DFT results

According to SOGGA11, Zr3TiC2Ga2 (P3m1) has an E_form of -0.9 eV atom⁻¹.
According to WC, ZnCd5Se3Te3 (Pm) has an E_form of -0.4 eV atom⁻¹.
At the r²SCAN level, ZrZn2Sb (I-4m2) shows an E_form of -0.4 eV atom⁻¹.
According to HSE, CuSiSbS (R3m) has an E_form of -0.2 eV atom⁻¹.
According to SevenNet-0 (machine-learned potential), IrCu7 (P-6m2) has an E_form of 0.2 eV atom⁻¹.
At the GGA-PBEsol level, Sr2SnTiO6 (P4/mmm) shows an E_form of -2.8 eV atom⁻¹.
At the LDA level, PbCuPt2O6 (Cmmm) (remark: doubtful) shows an E_form of -1.0 eV atom⁻¹.
According to MS1, ZrSnPtSe6 (P3m1) (remark: doubtful: it includes the strain energy of another functional's geometry) has an E_form of -0.7 eV atom⁻¹.
At the HSE level, WCoNi2Ge2 (P4mm) shows an E_form of -0.1 eV atom⁻¹.
At the optB88-vdW level, Au2CuPbTe4 (I-42m) (remark: doubtful: it includes the strain energy of another functional's geometry) shows an E_form of 0.0 eV atom⁻¹.
At the GGA-PBEsol level, YScAl6 (P4/mmm) shows an E_form of -0.5 eV atom⁻¹.
At the GGA-PBEsol level, U2Fe3Al (P63/mmc) (remark: doubtful) shows an E_form of -0.2 eV atom⁻¹.
According to r²SCAN, Ni3Cu (Pmm2) has an E_form of 0.1 eV atom⁻¹.
At the SG4 level, Sr4In4AsP3 (Pm) (remark: doubtful: it includes the strain energy of another functional's geometry) shows an E_form of -0.7 eV atom⁻¹.
At the SCAN+rVV10 level, Ba3Ag2Bi4 (C2/m) shows an E_form of -0.7 eV atom⁻¹.
According to SevenNet-l3i5 (machine-learned potential), Sn4SiGe3 (Pmm2) has an E_form of 0.1 eV atom⁻¹.
At the r2SCAN+rVV10 level, Fe4O5 (Cmcm) (remark: not the ground state) shows an E_form of -1.5 eV atom⁻¹.
At the BLYP level, W2MoGe2Si4 (Fmm2) (remark: doubtful: it includes the strain energy of another functional's geometry) shows an E_form of 0.2 eV atom⁻¹.
According to PET-OMat-S (machine-learned potential), Nb2Pt2GeSi (Pmc21) has an E_form of -0.7 eV atom⁻¹.
At the GGA-PBEsol level, Sr2AuAl (R3m) shows an E_form of -0.5 eV atom⁻¹.
At the r²SCAN level, Mg2Hg2S3Se (R3m) shows an E_form of -0.9 eV atom⁻¹.
According to r²SCAN, In2Ga4PSb5 (P3m1) has an E_form of -0.2 eV atom⁻¹.
At the r²SCAN level, Ag2Au3In (C2) shows an E_form of -0.1 eV atom⁻¹.
At the r²SCAN level, NiVO4 (Imma) shows an E_form of -1.9 eV atom⁻¹.
According to SevenNet-0 (machine-learned potential), Ag2Ge4O9 (Pca2_1) has an E_form of -1.3 eV atom⁻¹.
According to r2SCAN+rVV10, W2MoVTe8 (P3m1) has an E_form of -0.2 eV atom⁻¹.
At the GGA-PBEsol level, V5Al2C3 (R-3m) shows an E_form of -0.6 eV atom⁻¹.
At the r²SCAN level, MgTaRu2 (Fm-3m) shows an E_form of -0.4 eV atom⁻¹.
According to r²SCAN, PtCu6Pb (P-6m2) has an E_form of 0.0 eV atom⁻¹.
According to SevenNet-0 (machine-learned potential), NaScBi2O6 (R3) has an E_form of -1.8 eV atom⁻¹.
According to LAK, cubic BaNbO3 has an E_form of -3.1 eV atom⁻¹.
According to LDA, MgAuSb (P6_3mc) (remark: doubtful: it includes the strain energy of another functional's geometry) has an E_form of -0.4 eV atom⁻¹.